Crystal & Space group & Method & Result \\
\hline
C$_{17}$H$_{13}$FO$_{4}$S & P$\bar{1}$ & r²SCAN+rVV10 & NN C–H separation 1.08 angstrom; NN C–F separation 1.35 angstrom; NN C–O separation 1.36 angstrom; C–C nearest-neighbor distance 1.37 angstrom; NN O–S separation 1.50 angstrom \\
niobium manganese phosphide (Nb$_{5}$Mn$_{4}$P$_{4}$) & I4/m & r²SCAN & plasma energy 2.03 eV; root mean square (RMS) electron velocity on the Fermi surface 1.99 ×10⁵ m/s; product of resistivity and mean free path 25.6 ×10⁻¹⁶ Ω m²; smallest intraband plasma frequency 1.90 eV; ω$_{p}$,max 2.27 eV; resistivity–mean free path product along the best axis 21.8 ×10⁻¹⁶ Ω m² \\
intermetallic CoPd$_{2}$Cu & R$\bar{3}$m & r²SCAN & unscreened Drude plasma frequency ħω_p 6.51 eV; minimum unscreened ħω_p over polarizations 5.90 eV; negative of the ratio of the real to the imaginary part of the permittivity at 633 nm 0.48; solar energy absorption of an opaque layer 30 %; visible light transmittance of a 10 nm film 20 %; hyperbolic bandwidth 0.00 eV \\
potassium aluminum antimonide (K$_{3}$Al$_{2}$Sb$_{3}$) & Cmcm & r²SCAN+rVV10 & energy above hull (E$_{hull}$) 0.0 meV atom⁻¹; cohesive energy 2.85 eV/atom; density 3.29 g/cc; SOC-corrected formation energy -0.523 eV/atom \\
intermetallic YScIrCu & F$\bar{4}$3m & r²SCAN & electronic density of states at the Fermi level N(E$_{F}$) 0.57 per eV per atom \\
C$_{16}$H$_{14}$S$_{4}$ & P2$_{1}$/c & r²SCAN+rVV10 & average C Bader charge -0.10 e; average H Bader charge 0.07 e; average S Bader charge 0.16 e \\
intermetallic La$_{3}$Pt$_{2}$Al$_{9}$ & Immm & r²SCAN & intensity reflection coefficient at 450 nm 55 %; intensity reflection coefficient at 550 nm 58 %; intensity reflection coefficient at 633 nm 59 %; intensity reflection coefficient at 650 nm 58 % \\
AsSeCl & P2$_{1}$/c & r²SCAN+rVV10 & hole effective mass at 12° from the normal to the ab plane 0.62 m_0; valence-band hole effective mass at an angle of 12° to a 1.3 m_0; b-axis hole mass m$_{h}$,b 2.2 m_0 \\